{"compound": "interstitial Zr in a-SiCN:H with 39 at.% H", "system": "charge 0, mean over cells' lowest sites", "method": "DFT-r2SCAN", "remark": "this method missed its lab check; the glass is a bond-switching model", "distance from Zr to its nearest atom [Å]": 1.93}